Simulation summary

According to RPBE//r²SCAN+rVV10, the etch step *InF2 + HF(g) → *InF2-F + H (on 1 O), where F is shared with In and In (HF splitting its H-F bond; once the site has reacted with 2 HF) on bare bixbyite In2O3(111) (1.78 nm² cell) (remark: not checked against measurements; a lower path may exist) has an activation barrier relative to the adsorbed reactants of 1.57 eV, a saddle-point energy relative to the separated-reactant asymptote of 0.92 eV and a back-reaction barrier of 0.46 eV.
According to DD-PBE0 on HSE06 geometries, a defect pair of nitrogen incorporated on the oxygen sublattice and zinc incorporated on the aluminum sublattice in α-Al2O3 (charge +1, spin 1/2, about C1 symmetry, nucleus: N with 1 O at 1.42 Å, 2 Al at 1.94 to 2.03 Å and 1 Zn at 2.22 Å, part of the defect and with the most spin) (remark: this charge is never the stable one) has a ¹⁴N Fermi contact hyperfine constant of 32.7 MHz, a dipolar hyperfine coupling T of ¹⁴N (A∥ = A_iso + 2T) of 39.6 MHz, a ¹⁴N quadrupole coupling constant e²qQ/h of -7.61 MHz and a spin density integrated over the atom's Voronoi cell of 0.738 electrons.
According to r²SCAN+rVV10 on rescaled rev-vdW-DF2 geometries, substitutional Rh replacing one Si atom in the outermost plane of the Si-terminated C49-TiSi2(021) surface (cell axes a < c < b, Rh moves off the lattice site on relaxation) (remark: the same calculation in rev-vdW-DF2 missed its lab check on pure metals; the real surface would probably be partly covered by its own adatoms; not fully relaxed) has a ΔE_sub (Rh from Rh(s), Si to Si(s)) of 0.23 eV and an impurity segregation energy, E(this site) − E(same site type 5.4 Å deep) of -0.40 eV.
At the r²SCAN + T-matrix and Boltzmann transport level, the iron interstitial in beta-Ga2O3 (charge state +3, 5 unpaired electrons, free-carrier scattering neglected, defect concentration 1 × 10²⁰ cm⁻³, directionally averaged) (remark: this method missed its lab check on dopants that give free carriers; the defect's scattering is probably a little low; leaves out scattering by the defect's spin or reorientation) shows a lattice thermal conductivity at 300 K with a boundary scattering length of 20 nm of 4.41 W m⁻¹ K⁻¹, a lattice thermal conductivity at 300 K with a boundary scattering length of 100 nm of 6.37 W m⁻¹ K⁻¹ and a lattice thermal conductivity at 300 K with a boundary scattering length of 1000 nm of 9.42 W m⁻¹ K⁻¹.
At the DD-PBE0 on r²SCAN geometries level, an extra Ti atom in amorphous fluorosilicate glass (SiOF) with 7% F (charge +1, Fermi level at the gap centre, ⟨lowest-energy site⟩ averaged over the simulation cells) (remark: not checked against measurements; the glass is a bond-switching model) shows a solution energy with a gas-phase Ti atom as reference of -3.23 eV.
At the r²SCAN+rVV10//rev-vdW-DF2 level, atomic H adsorbed on Ir(211) precovered with 2.2 acac per nm² (1.82 nm² cell, acac: acetylacetonate) (remark: the same calculation in rev-vdW-DF2 missed its lab check on clean surfaces) shows a formation energy w.r.t. H2 gas of -0.63 eV.
At the HSE level, a silicon vacancy (V_Si) near the interface of SiO2 with (001)-oriented Si0.5Ge0.5 coherently strained to silicon (2.2 Å into Si0.5Ge0.5 from interface no. 1, site having 2 Ge and 2 Si atoms as bonding partners) (remark: one site in one model; not converged with the cell's size; this method missed its lab check) shows a (0/-1) charge transition level above the VBM of Si0.5Ge0.5 of 0.31 eV, an Ec − E(0/-1), Si0.5Ge0.5 of 0.43 eV, a 0/-1 CTL referenced to the VBM of amorphous SiO2 of 4.29 eV and a trap level (0/-1) below EC of a-SiO2 of 3.18 eV.
At the RPBE//rev-vdW-DF2 level, Al(acac)(CH3)2 adsorbed on Al/Cu-terminated θ-CuAl2(101) (acac: acetylacetonate) (remark: the same calculation in rev-vdW-DF2 missed its lab check) shows an adsorption energy ΔE_ads (exothermic negative) of 0.66 eV and a ΔEf [Al(s), CH4(g), H2O(g), H2(g) reference] of 6.45 eV.